Calculations on the band of the O-H stretch of weakly hydrogen-bonded OH bonded to Si (the higher in wavenumber of 2 such; 2 modes per cell) at the reacting site before the step O-SiMe3* + Si2Cl6 → O-Si(SiCl3)Cl2* + SiMe3Cl (earlier: SiMe3(NMe2) binds at O-H and loses NMe2 as HNMe2; SiCl3 = trichlorosilyl) on hydroxylated α-cristobalite SiO2(101) (single silanols, 4.9 OH/nm²) (cell covering 1.6 square nanometres) with PBEsol (remark: not checked against measurements) yield a surface-normal component of the infrared intensity per cell of 0.4 km/mol.